Crystal	Case	Theory	Remark	Result
near-interface Ga vacancy, Al$_2$O$_3$ on As-terminated (001) In$_{0.5}$Ga$_{0.5}$As	8.3 Å into the In$_{0.5}$Ga$_{0.5}$As from interface 1, the upper As-terminated (001) face of In$_{0.5}$Ga$_{0.5}$As against Al$_2$O$_3$, site bonded to 4 As	HISS	one site in one model; the defect moves or rebonds away from this site; not converged with the cell's size; the same calculation in HSE06 missed its lab check	+1/-3 trap level above the In$_{0.5}$Ga$_{0.5}$As valence band edge 0.74 eV
an In vacancy near the interface of pseudomorphic In0.5Ga0.5As on InP(001)	0.8 Å into the InP from interface 1, at a site bonded to 2 As + 2 P	HISS	one site in one model; the defect moves or rebonds away from this site; not converged with the cell's size; the same calculation in HSE06 missed its lab check	+3/+1 trap level above the In$_{0.5}$Ga$_{0.5}$As valence band edge 0.13 eV; +1/-2 trap level above the In$_{0.5}$Ga$_{0.5}$As valence band edge 0.66 eV